Simulation summary

Task: estimate the HSE06 hybrid DFT result for a Pt substitutional on Au (9-fold site) in Au3 Ba1 Si1 in I4mm (1 in 15).
Answer: substitutional energy -0.41 eV

Q: What does optB86b-vdW give for a Pd substitutional on Ta in Ba2 La1 O6 Ta1 in R-3 (1 in 4) (remark: doubtful: it includes the strain energy of another functional's geometry)?
A: The substitutional energy is 10.09 eV.

Task: estimate the DFT (PBEsol) result for a Sc substitutional on Pt (10-fold site) in Ge2 Pt3 in Cmcm (1 in 18).
Answer: substitutional energy -1.26 eV

Q: What does r2SCAN+D4 give for a Te substitutional on Br in As7 Br1 Cu1 P1 S7 in P21/c (1 in 4)?
A: The substitutional energy is 2.27 eV.

Task: estimate the r2SCAN+rVV10 result for a Bi substitutional on Se in tetradymite-type Sb2SeTe2 (1 in 7).
Answer: substitutional energy 1.58 eV

Task: estimate the PET-OMAD-S (machine-learned potential) result for S substituting for Te (site 2 of 3) in Zn2SeTe in Cm (1 in 9).
Answer: substitutional energy -0.66 eV

Q: What does r2SCAN meta-GGA give for a N substitutional on C in C1 In1 Ni3 in R-3m (1 in 7)?
A: The substitutional energy is -0.35 eV.

Q: What does r2SCAN meta-GGA give for an O substitutional on N in N2 Si1 Sn1 Ti4 in P-6m2 (1 in 8) (remark: doubtful)?
A: The substitutional energy is -1.05 eV.